Calculated properties

| compound | space group | case | theory | remark | result |
|---|---|---|---|---|---|
| Mg4Au3Cu | R-3m | - | DFT (PBEsol) | - | D(E) averaged from about 0.2 eV below to about 0.2 eV above E_F 0.284 states/eV per atom; isotropic shear modulus μ (Hill approximation) 31.73 GPa; VRH-averaged elastic modulus E 85.02 GPa; elastic modulus C11 153.8 GPa; elastic modulus C12 63.63 GPa; elastic modulus C13 48.91 GPa |
| HfTi4MoN6(100) surface | C2/m | 13.6 Å film | r2SCAN meta-GGA | - | mean nearest-neighbour distance 2.062 Å; z_max − z_min of the slab's atomic positions 12.28 Å; shortest interatomic distance 1.923 Å |
| TiCo2Al2 | I4/mmm | Pb-for-Al substitution, 1 in 10 | PBEsol+DMFT | - | maximum PM-phase persistent d-shell moment 0.654 μ_B; largest instantaneous d-shell magnetic moment 1.661 μ_B |
| Ba3ZrFe2O9 | P-3m1 | Ca-for-Ba substitution (site 2 of 2), 1 in 9 | HSE06 hybrid DFT | doubtful: the cells may differ in a second way, such as a distortion that only some of them made, so their differences needn't come from the stated change | calculated maximum gap around the Fermi energy 1.263 eV; calculated energy gap between occupied and unoccupied states 1.263 eV; largest atomic spin magnetic moment 3.995 μ_B |
| Sr3CaFe4O12 | Amm2 | neutral missing Sr atom (site 1 of 3), 40-atom cell, from the pure elements | DFT (PBEsol) | - | E_f 7.93 eV |
| ScGeBiTe4 | R3m | atomically thin sheet, 1 layer | GW (G0W0@r2SCAN) | - | calculated direct band gap 1.493 eV |
| Cr2Se2ClI | Pmm2 | S-for-I substitution, 1 in 4 | SevenNet-l3i5 (machine-learned potential) | doubtful: it includes the strain energy of another functional's geometry | substitution energy E_sub 0.23 eV |
| Sn4As3S | Cmmm | Pb-for-Sn substitution (next to 5 As and 1 S), 1 in 16 | r2SCAN meta-GGA | - | lattice constant a 8.138 Å; lattice constant c 4.057 Å; ⟨d_NN⟩ (dopant site, 6-fold coordination) 2.971 Å |
| Cu4AlGa3O8 | C2/m | - | SevenNet-l3i5 (machine-learned potential) | - | isotropic shear modulus μ (Hill approximation) 58.38 GPa; VRH-averaged elastic modulus E 155.9 GPa; highest Gamma-point phonon wavenumber of the calculated cell 719.0 cm^-1; mixing enthalpy with respect to P63/mmc CuAlO2 and P63/mmc CuGaO2 4.383 meV atom⁻¹; isotropic Poisson ratio (VRH) 0.335; longitudinal sound speed in the polycrystalline material 6.367 km s⁻¹ |
| La2Co2PbGe3Si2 | C2 | - | MACE-MPA-0 (machine-learned potential) | - | isotropic shear modulus μ (Hill approximation) 42.26 GPa; VRH-averaged elastic modulus E 109.4 GPa; highest Gamma-point phonon wavenumber of the calculated cell 324.5 cm^-1; mixing enthalpy with respect to I4mm LaCoGe2Si and I4mm LaCoPb2Si 45.98 meV atom⁻¹; isotropic Poisson ratio (VRH) 0.294; longitudinal sound speed in the polycrystalline material 4.404 km s⁻¹ |
| Cd8O2SeS5 | Pm | - | r2SCAN meta-GGA | - | ΔH_f -0.87 eV per atom |
| Cd2SeS | P-4m2 | - | DFT (PBEsol) | - | highest Gamma-point phonon wavenumber of the calculated cell 270.0 cm^-1; mixing enthalpy with respect to F-43m CdS and F-43m CdSe 5.722 meV atom⁻¹ |